Computed values

formula	system	functional	remark	segregation energy from a substitutional site in bulk NiAl (negative if bound) [eV]
P substituting for Ni at the Σ5 (310)[001] symmetric tilt grain boundary in CsCl-type NiAl	substituting on the most open Ni site, one solute atom per 0.78 nm²	r²SCAN	not checked against measurements; the solute relaxes over 1 Å off that site	-1.90